CrVF8 (space group Cmcm, No. 63) by r²SCAN+U+rVV10 -> ΔEf -2.85 eV/atom
Ag4Se (space group I4/m, No. 87) by r²SCAN+rVV10 -> net spin moment 0.00 Bohr magnetons per atom
Ac4Mn3AlSi4B12 (space group C222, No. 21) by r2SCAN -> net spin moment 0.00 Bohr magnetons per atom
NaFe4N4 (space group P-3m1) by r2SCAN -> largest atomic magnetic moment 3.18 Bohr magnetons, saturation magnetization 0.00 T, spin polarization ratio at the Fermi energy (absolute value) 0.00 %, energy change from FM to the most stable non-FM ordering -510 meV per magnetic atom
Mn4Al3Si5 (space group P4mm, No. 99) by r2SCAN -> density ρ 4.43 g/cm3, energy relative to competing phases 80 meV atom⁻¹, cohesive energy 4.14 eV/atom, DOS at the Fermi level 0.40 per eV per atom
CaPtH6 (space group R-3m, No. 166) by r2SCAN -> shear modulus μ 27 GPa, elastic modulus 68 GPa
YCu5S4 (space group P-31m, No. 162) by r²SCAN+rVV10 -> computed min. direct gap 1.29 eV
PaIr3B2 (space group P6/mmm) by r2SCAN -> ΔEf -0.71 eV/atom